| Crystal | System | Method | Remark | out-of-plane polar cation–anion displacement δ_z in cation plane 1 [Å] | out-of-plane polar cation–anion displacement δ_z in cation plane 2 [Å] | out-of-plane polar cation–anion displacement δ_z in cation plane 3 [Å] | out-of-plane polar cation–anion displacement δ_z in cation plane 4 [Å] | out-of-plane polar cation–anion displacement δ_z in cation plane 5 [Å] | out-of-plane polar cation–anion displacement δ_z in cation plane 6 [Å] |
|---|---|---|---|---|---|---|---|---|---|
| a shorted capacitor of wurtzite Al0.67Sc0.33N (0001) between Pt(111) electrodes | 8 cation planes thick, ordered alloy with zigzag chains of the rarer cation, fcc Pt strained to fit the film, abrupt single-domain model, polarized from bottom to top, with one added N atom in the layer of cation plane 2 from the bottom, one per 55 Å², neutral cell, planes counted from the interface that the polarization points away from | r²SCAN+rVV10 | not checked against measurements | 0.46 | 0.68 | 0.51 | 0.50 | 0.50 | 0.50 |
| WZ Zn₀.₆₇Mg₀.₃₃O(0001) between N-terminated WN(0001) plates with no voltage across them | N = 8 cation planes, zigzag-chain ordering of the minority cation, WN (NiAs type) strained to the film, sharp interfaces, monodomain, planes counted along P | r²SCAN+rVV10 | not checked against measurements; an electrode reconstructed | 0.24 | 0.50 | 0.57 | 0.59 | 0.59 | 0.59 |
| a shorted capacitor of polar (Pca21) Hf0.5Zr0.5O2 (111) between Rh(111) electrodes | 6 cation planes thick, ordered alloy, fcc Rh strained to fit the film, abrupt single-domain model, polarization counted from cubic fluorite, polarized from bottom to top, with one O vacancy just above cation plane 4 from the bottom (by its place in the cubic fluorite), on a site that is threefold in the bulk, one per 45 Å², neutral cell, planes counted from the interface that the polarization points away from | r²SCAN+rVV10 | not checked against measurements; the defect may be spread over several sites | -0.11 | -0.08 | -0.05 | 0.09 | 0.21 | 0.30 |
| short-circuited capacitor of tetragonal P4mm PbZr₀.₅Ti₀.₅O₃(001) with Rh-terminated RhAl(001) electrodes | 16 cation planes thick, ending in (Zr,Ti)O2 below and PbO above, ordered alloy, CsCl-type RhAl strained to fit the film, abrupt single-domain model, polarized toward the top interface, planes counted from the interface that the polarization points away from | r²SCAN+rVV10 | not checked against measurements; the electrode is strained by up to 5.2% | 0.34 | 0.43 | 0.35 | 0.46 | 0.35 | 0.46 |
| short-circuited Ru(0001)/ZrO₂(111)/Ru(0001) capacitor with a polar Pca2_1 film | 6 cation planes thick, hcp Ru strained to fit the film, abrupt single-domain model, polarization counted from cubic fluorite, polarized from bottom to top, with one O vacancy just under cation plane 2 from the bottom (by its place in the cubic fluorite), on a site that is threefold in the bulk, one per 46 Å², neutral cell, planes counted from the interface that the polarization points away from | r²SCAN+rVV10 | not checked against measurements; the defect may be spread over several sites | -0.16 | 0.14 | 0.16 | 0.18 | 0.18 | 0.23 |
| short-circuited capacitor of tetragonal P4mm KNbO₃(001) with Ir-terminated IrAl(001) electrodes | film of 16 cation layers, bottom termination NbO₂, top termination KO, CsCl-structure IrAl electrodes matched to the film lattice, ideal abrupt interfaces, single-domain, P directed away from the bottom interface, planes numbered from the bottom interface | r²SCAN+rVV10 | not checked against measurements; the electrode is strained by up to 6.1% | 0.02 | 0.13 | 0.14 | 0.09 | 0.14 | 0.09 |
| PbTiO₃(001) thin-film capacitor (polar tetragonal P4mm phase) with O-terminated IrO₂(110) electrodes at zero bias (short circuit) | 11 cation planes thick, ending in TiO2, rutile IrO2 strained to fit the film, abrupt single-domain model, planes counted from the interface that the polarization points away from | r²SCAN+rVV10 | not checked against measurements; an electrode reconstructed | 0.36 | 0.51 | 0.30 | 0.38 | 0.29 | 0.38 |